Computed values

With DD-r²SCAN, we obtain for the Si-C pair (Si_Al–C_O) in alpha-aluminium oxide in R-3c, no. 167 (in its lowest form at each charge) (remark: the supercell may bias an open shell's anisotropy; not checked against measurements) a lowest principal value of the elastic dipole (positive if it expands the crystal) (charge 0) of -0.1 eV, a middle principal value of the elastic dipole (positive if it expands the crystal) (charge 0) of 5.7 eV and a highest principal value of the elastic dipole (positive if it expands the crystal) (charge 0) of 8.6 eV.